First-principles data

Calculations on the surface reaction SiH2N(CH3)2_ads → N(CH3)2_ads + SiH2_ads over Mo(321) with rev-vdW-DF2 (remark: not checked against measurements) yield a reaction energy relative to isolated adsorbed species, without coadsorbate interactions of -0.76 eV.
Calculations on the surface reaction AlH2(N(CH3)3)(ads) → AlH2(ads) + N(CH3)3(ads) on Ru(0001) with RPBE//rev-vdW-DF2 (remark: this method puts whole depositions too far uphill) yield a reaction energy relative to isolated adsorbed species, without coadsorbate interactions of 0.98 eV.